An As_Ge center (site 1 of 2) in monoclinic Si2CGe [Cm, #8] (25% As doping) was studied in GGA-PBE, where its density of states within about 0.4 eV of the Fermi level equals 0.142 states/eV per atom.
Ag6InSn [Pmm2] was studied in RPBE, where its density of states within about 0.4 eV of the Fermi level equals 0.307 states/eV per atom.
An Al_Si center (site 2 of 5) in rhombohedral Si5CGe4 [R3m, #160] (on 1 of 15 sublattice sites) was studied in GGA-PBEsol, where its density of states within about 0.4 eV of the Fermi level equals 0.133 states/eV per atom.
Within GGA-PBE, a Ni_Si center in trigonal tantalum disilicide [P3_112, #151] (on 1 of 18 sublattice sites) is found to have a density of states within about 0.4 eV of the Fermi level of 0.319 states/eV per atom.
A Zn_Sn center in rock salt tin monophosphide [Fm-3m, #225] (on 1 of 16 sublattice sites) was studied in GGA-PBEsol, where its density of states within about 0.4 eV of the Fermi level equals 0.301 states/eV per atom.
A V_Te^× center in trigonal PtSeTe [P3m1, #156] (simulation box of 27 atoms) was studied in GGA-PBE, where its density of states within about 0.4 eV of the Fermi level equals 0.369 states/eV per atom.
Within GGA-PBEsol, a Sb_Sn center in a sheet of HfSnS2Se2 (25% Sb doping) is found to have a density of states within about 0.4 eV of the Fermi level of 0.147 states/eV per atom.
Within RPBE, trigonal VZrTiN3 [P3m1, #156] is found to have a density of states within about 0.4 eV of the Fermi level of 0.520 states/eV per atom.
A Si_P center (4-fold site) in monoclinic AlB2P2As [Cm, #8] (biaxially strained by +3% in the ordered crystal's own (10-10) plane, 1 out of 8) was studied in GGA-PBEsol, where its density of states within about 0.4 eV of the Fermi level equals 0.192 states/eV per atom.
orthorhombic Sc2Pt3Si2 [Pbam, #55] was studied in GGA-PBE, where its density of states within about 0.4 eV of the Fermi level equals 0.221 states/eV per atom.
Sn substituting for Si in HfTiGe2Si2 [F222] (8.33% Sn) was studied in GGA-PBE, where its density of states within about 0.4 eV of the Fermi level equals 0.368 states/eV per atom.
Within r²SCAN+D3(BJ), Sn3CGe2 [F222] is found to have a density of states within about 0.4 eV of the Fermi level of 0.132 states/eV per atom.
Within GGA-PBE, trigonal TaNbCN [P3m1, #156] is found to have a density of states within about 0.4 eV of the Fermi level of 0.508 states/eV per atom.
Within DFT-LDA, a H_i^× center in Z-phase NbCrN (simulation box of 24 atoms) is found to have a density of states within about 0.4 eV of the Fermi level of 0.413 states/eV per atom.
face-centered cubic metallic rhodium was studied in GGA-PBE, where its density of states within about 0.4 eV of the Fermi level equals 1.457 states/eV per atom.
Within GGA-PBEsol, a N_O center (next to 2 Ti) in orthorhombic Ba2TiTaO6 [Cmmm, #65] (on 1 of 18 sublattice sites) is found to have a density of states within about 0.4 eV of the Fermi level of 0.181 states/eV per atom.
N substituting for O (site 4 of 5) in HfWO5 [Pm] (2.86% N) was studied in GGA-PBEsol (remark: doubtful: the cells may differ in a second way, such as a distortion that only some of them made, so their differences needn't come from the stated change), where its density of states within about 0.4 eV of the Fermi level equals 0.092 states/eV per atom.
A Rb_Cs center in tetragonal CsAgF3 [I4/mcm, #140] (on 1 of 6 sublattice sites) was studied in r2SCAN meta-GGA, where its density of states within about 0.4 eV of the Fermi level equals 0.251 states/eV per atom.
Within WC, a neutral Ni-on-Al antisite (next to 8 Al and 4 Ni) in NiAl5 [P2/m] (36-atom cell) is found to have a density of states within about 0.4 eV of the Fermi level of 0.368 states/eV per atom.
Sb substituting for Si (site 3 of 3) in MoSi3C4 [P3m1] (1 in 12) was studied in DFT-LDA, where its density of states within about 0.4 eV of the Fermi level equals 0.329 states/eV per atom.
marcasite FeTe2 [Pnnm] was studied in DFT-LDA, where its density of states within about 0.4 eV of the Fermi level equals 0.481 states/eV per atom.
Within DFT-LDA, a V_C^× center (site 2 of 2) in rhombohedral Zr4C3N [R-3m, #166] (simulation box of 32 atoms) is found to have a density of states within about 0.4 eV of the Fermi level of 0.239 states/eV per atom.
Within rSCAN, a V_O^× center (site 3 of 4) in orthorhombic W2ReO9 [Cmmm, #65] (simulation box of 24 atoms) (remark: doubtful) is found to have a density of states within about 0.4 eV of the Fermi level of 0.295 states/eV per atom.
A B_C center in hexagonal Nb2CN [P-6m2, #187] (on 1 of 12 sublattice sites) was studied in r²SCAN+D3(BJ)-ATM, where its density of states within about 0.4 eV of the Fermi level equals 0.498 states/eV per atom.
A Cl_S center in trigonal TiSSe [P-3m1, #164] (on 1 of 8 sublattice sites) was studied in r²SCAN+D3(BJ) (remark: doubtful), where its density of states within about 0.4 eV of the Fermi level equals 0.422 states/eV per atom.
An In_Ti center (site 1 of 2) in orthorhombic HfWTi2O8 [Pmm2, #25] (on 1 of 4 sublattice sites) was studied in GGA-PBEsol (remark: doubtful: the cells may differ in a second way, such as a distortion that only some of them made, so their differences needn't come from the stated change), where its density of states within about 0.4 eV of the Fermi level equals 0.102 states/eV per atom.
A V_O^× center (next to 2 Ti) in tetragonal Sr2TiTaO6 [P4/mmm, #123] (simulation box of 30 atoms) was studied in GGA-PBEsol, where its density of states within about 0.4 eV of the Fermi level equals 0.287 states/eV per atom.
Within GGA-PBEsol, a Li_Ag center in cubic AgSe [F-43m, #216] (on 1 of 16 sublattice sites) is found to have a density of states within about 0.4 eV of the Fermi level of 0.845 states/eV per atom.
Within GGA-PBEsol, hexagonal Ti12BCSi4 [P-62m, #189] is found to have a density of states within about 0.4 eV of the Fermi level of 0.624 states/eV per atom.
Within PBE+D3, 3R-calcium disilicide (biaxially strained by -1.2% in the (0001) plane) (remark: doubtful) is found to have a density of states within about 0.4 eV of the Fermi level of 0.215 states/eV per atom.
An O_i^× center in delta-molybdenum mononitride [P6_3mc, #186] (simulation box of 32 atoms) was studied in vdW-DF-C09, where its density of states within about 0.4 eV of the Fermi level equals 0.423 states/eV per atom.
A V_O^× center (site 2 of 4) in monoclinic WRu3O8 [P2/m, #10] (simulation box of 24 atoms) was studied in AM05, where its density of states within about 0.4 eV of the Fermi level equals 0.660 states/eV per atom.